{"compound": "gaseous Ir(EtCp)(C2H4)2", "system": "name: (ethylcyclopentadienyl)bis(ethylene)iridium", "method": "ωB97M-V//ωB97X-D3(BJ)", "remark": "not checked against measurements; the ion is at best metastable", "adiabatic EA [eV]": -0.60, "vertical detachment energy (VDE) of the anion [eV]": 0.41}
{"compound": "gaseous TeOCl2", "system": "name: dichlorooxotellurium", "method": "r2SCAN-D4//ωB97X-D3(BJ)", "remark": "this method's mean absolute error is over its lab check's limit", "adiabatic EA [eV]": 2.79}
{"compound": "gaseous Ta(iPr)Cl3", "system": "name: trichloro(isopropyl)tantalum", "method": "ωB97M-V//ωB97X-D3(BJ)", "remark": "not checked against measurements", "adiabatic EA [eV]": 1.45}
{"compound": "gaseous SiMe3I", "system": "name: iodotrimethylsilane", "method": "CCSD(T)//ωB97X-D3(BJ)", "remark": "not checked against measurements; the ion is at best metastable; a dipole-bound anion wouldn't show in this basis", "adiabatic electron affinity (AEA) with the anion as a loose complex of fragments [eV]": -0.16}
{"compound": "gaseous Ir(N2)", "system": "name: (dinitrogen)iridium", "method": "r2SCAN-D4//ωB97X-D3(BJ)", "remark": "not checked against measurements; includes a large, rough spin-orbit shift; a ground state's spin is unsure", "adiabatic EA [eV]": 1.35, "vertical detachment energy (VDE) of the anion [eV]": 1.28}
{"compound": "gaseous SOCl2", "system": "name: thionyl chloride", "method": "PBE0-D3(BJ)//ωB97X-D3(BJ)", "remark": "this method's mean absolute error is over its lab check's limit", "adiabatic EA [eV]": 2.50}
{"compound": "gaseous NiCl(NH3)", "system": "name: amminechloronickel", "method": "ωB97M-V//ωB97X-D3(BJ)", "remark": "not checked against measurements; a ground state's spin is unsure; spin-contaminated", "adiabatic EA [eV]": 0.17}
{"compound": "gaseous SiI(OMe)3", "system": "name: iodotrimethoxysilane", "method": "B2GP-PLYP-D3(BJ)//ωB97X-D3(BJ)", "remark": "not checked against measurements; the ion is at best metastable", "adiabatic EA [eV]": -0.15, "vertical detachment energy (VDE) of the anion [eV]": 1.98}